Calculated properties

Sn₂Cs₂O₃ (space group R3m), wavelength: 1550 / crystal optics for second-harmonic generation (r²SCAN+rVV10's bands, shifted to HSE06's gap) / Poynting-vector walk-off ρ (optimal PM direction, λ = 1550 nm) 4.5 ° / birefringence (λ = 1550 nm) 0.143 / shortest phase-matched second-harmonic wavelength 398 nm